First-principles data

* Ag2BeSiS4 (No. 82): r2SCAN meta-GGA distance to the next valence band 0.25 eV
* Cs4HSeCl (No. 107): r2SCAN+rVV10 distance to the next valence band 0.20 eV
* Ga2TeSe2 (No. 9): r2SCAN+rVV10 distance to the next valence band 0.04 eV
* CuHg2AlSe4 (I-4): r2SCAN+rVV10 distance to the next valence band 0.00 eV
* C4H11NO3S (No. 14): r2SCAN+rVV10 distance to the next valence band 0.00 eV
* Ca8As5H (I-4): r2SCAN+rVV10 distance to the next valence band 0.00 eV
* C14H13O5P (No. 2): r2SCAN+rVV10 distance to the next valence band 0.00 eV
* Cs2Zn(SO4)2·6H2O Tutton's salt: r2SCAN meta-GGA distance to the next valence band 0.00 eV
* MgHgSe2 (No. 31): r2SCAN+rVV10 distance to the next valence band 0.19 eV
* PbMgCr2O8 (No. 164): r2SCAN meta-GGA distance to the next valence band 0.12 eV
* Ba2Se3S (P1): r2SCAN+rVV10 distance to the next valence band 0.24 eV
* In3AlAs4 (No. 215): r2SCAN+rVV10 distance to the next valence band 0.00 eV
* C7H9ClO3 (No. 4): r2SCAN+rVV10 distance to the next valence band 0.00 eV
* CsLi2ICl2 (No. 11): r2SCAN+rVV10 distance to the next valence band 0.00 eV
* K3AgGe4 (No. 59): r2SCAN meta-GGA distance to the next valence band 0.00 eV
* Ag2HfS3 (Cmce): r2SCAN meta-GGA distance to the next valence band 0.23 eV